First-principles data

PET-OMAD-S (machine-learned potential) predicts that triclinic SrCaAs2P4 (P1) has an average volume per atom of 21.8 A^3/atom.
PBEsol gives Bi substituting for As in Ag2InAsTe4 (I-4) (1 in 4) a substitutional energy of -0.54 eV.
r²SCAN gives neutral Sc on the Y site (site 2 of 4) in tetragonal Y5Sc3 (P4mm) (32-atom cell) a DOS near EF (about ±0.4 eV) of 1.746 states/eV per atom.
optB88-vdW gives Se-site As (next to 3 Pt) in trigonal HfPtS2Se2 (P3m1) (1 in 8) (remark: doubtful: the moment doesn't fit the electron count, so bands are partly filled on this k-mesh) a total magnetization of the cell of 0.805 μB and a maximum spin magnetic moment on a single atom of 0.123 μB.
PBEsol gives the (100) face of monoclinic TiTa2W2Mo4 (C2/m) (12.8 Å film) a work function φ of 4.34 eV.
LDA+U gives Sc-site Ru in scheelite ScVO4 (1 in 10) a total magnetization of the cell of 1 μB and a maximum spin magnetic moment on a single atom of 0.790 μB.
MACE-MPA-0 (machine-learned potential) predicts that the (110) face of tetragonal Ti4WCo3 (P4/mmm) (8.5 Å film) has a γ_surf of 2.06 J/m².
r2SCAN+D3(BJ) gives a neutral native vanadium interstitial in trigonal VSiC2 (P3m1) (48-atom cell) a DOS near EF (about ±0.4 eV) of 0.416 states/eV per atom.
PET-OMat-S (machine-learned potential) gives a 2D form of monoclinic TaCoTe2 (P21/c) (1 layer) (remark: doubtful: it includes the strain energy of another functional's geometry) an E_form of -0.32 eV atom⁻¹.
HISS+SOC gives AuCu2 (I4/mmm) a computed electronic band gap of 0.00 eV.
HISS gives the (001) face of orthorhombic Hf6MnZn5 (Immm) (20.5 Å film) (remark: doubtful: it includes the strain energy of another functional's geometry) a γ_surf of 2.03 J/m².
SOGGA predicts that the neutral Ti vacancy (site 3 of 4) in orthorhombic ordered Hf0.125Ti0.875N (Cmmm) (32-atom cell) has a DOS near EF (about ±0.4 eV) of 0.365 states/eV per atom.
PET-OMAD-S (machine-learned potential) gives Ru substituting for Rh (site 1 of 2) in Rh3Ni2CuAl6 (C2/m) (1 in 9) a substitutional energy of 0.60 eV.
r²SCAN predicts that Nb6CuPb (Pm-3) has an average volume per atom of 17.9 A^3/atom.
HSE06+D3 predicts that a 2D form of orthorhombic WMoSSe3 (Pmc21) (2 layers) (remark: doubtful) has a CBM depth below vacuum of 4.03 eV.
r²SCAN gives the (110) face of tetragonal Ti4VPd3 (P4/mmm) (4.1 Å film) a γ_surf of 1.87 J/m².
r²SCAN predicts that HfNbRh6 (P4/mmm) has a DOS near EF (about ±0.4 eV) of 0.691 states/eV per atom.
HSE06+D3(BJ) gives La2GeI2 (P-3m1) a computed electronic band gap of 0.67 eV.
PBEsol gives Y4SeS3 (Cmmm) a computed electronic band gap of 0.00 eV.
HISS predicts that the (10-10) face of hexagonal Ti2Co3Ge (P63/mmc) (4.2 Å film) (remark: doubtful: it includes the strain energy of another functional's geometry) has a γ_surf of 2.76 J/m².
PBEsol gives Co-site Zn in rhombohedral Sc2Co3Pt (R-3m) (8.33% Zn) a DOS near EF (about ±0.4 eV) of 0.998 states/eV per atom, a spin polarisation near the Fermi level of -30.98 %, a total magnetization of the cell of 8.866 μB and a maximum spin magnetic moment on a single atom of 1.093 μB.
LDA predicts that Hf-site Nb in orthorhombic Hf2Ni2AlSb (Fdd2) (1 in 8) (remark: doubtful: it includes the strain energy of another functional's geometry) has a substitutional energy of 1.21 eV.
PBEsol gives the (001) face of tetragonal Pd2Au2Al (I4/mmm) (9.0 Å film) a γ_surf of 1.19 J/m².
r2SCAN+rVV10 predicts that the (11-20) face of trigonal MgLaNi2P2 (P-3m1) (7.9 Å film) has a computed electronic band gap of 0.00 eV.
r²SCAN predicts that Al-site Ge (site 2 of 2) in rhombohedral Al2B4N5As (R3) (1 in 8) has a total magnetization of the cell of 1 μB and a maximum spin magnetic moment on a single atom of 0.044 μB.
HSE06 gives orthorhombic In3Ga3As2Sb4 (C222) a DOS near EF (about ±0.4 eV) of 0.340 states/eV per atom.
r²SCAN gives Ga-site Fe (site 1 of 2) in triclinic ordered In0.5Ga0.5P (P1) (1 in 8) a cell length a of 4.005 Å, a b-axis lattice constant of 6.931 Å, a unit cell dimension c of 6.963 Å, a mean distance between the dopant and its 4 nearest neighbours of 2.353 Å and a ΔV/V (per-atom volumes) of -0.084 %.
rev-vdW-DF2 gives the (010) face of orthorhombic Rb2AgNbS4 (Fddd) (13.5 Å film) (remark: doubtful: it includes the strain energy of another functional's geometry) a γ_surf of 0.29 J/m².
rVV10 predicts that a 2D form of orthorhombic AuHS (Aem2) (2 layers) has a cleavage energy Ecl of 0.44 J/m².
MACE-MPA-0 (machine-learned potential) gives Cu3Sb (Pm-3m) an average volume per atom of 14.9 A^3/atom.
BEEF-vdW predicts that O-site Cl (site 1 of 7) in triclinic Y3TaO7 (P-1) (1 in 28) has a computed width of the largest electronic gap close to EF of 3.421 eV and a computed E_LUMO − E_HOMO of 0.645 eV.
SevenNet-l3i5 (machine-learned potential) gives hexagonal LaV6Sn6 (P6/mmm) a c44 of 49.74 GPa, an isotropic Poisson ratio (VRH) of 0.312, a polycrystalline longitudinal elastic wave velocity vl of 4.975 km s⁻¹, a polycrystalline transverse sound velocity of 2.600 km s⁻¹ and an elastic Debye temperature θD of 323.7 K.